Simulation summary

At the PBEsol level, Pb$_6$Sn$_4$Se$_3$STe$_6$ (C2, no. 5) shows an average distance from Se to its 6 nearest neighbors of 3.068 Å and an average distance from S to its 6 nearest neighbors of 2.995 Å. At the r²SCAN level, Pb2SeTe (Cm) shows an average distance from Se to its 6 nearest neighbors of 3.118 Å. According to r²SCAN, Mg$_3$SeTe$_2$ (C2/m, no. 12) has an average distance from Se to its 6 nearest neighbors of 2.817 Å. At the PBE level, Pb3Cd3Se2STe3 (Cm) shows an average distance from Se to its 6 nearest neighbors of 3.015 Å and an average distance from S to its 6 nearest neighbors of 2.939 Å.